First-principles data

## Ga6N2P2SbAs (P1)
DFT-PBEsol results
theoretical energy gap: 0.00 eV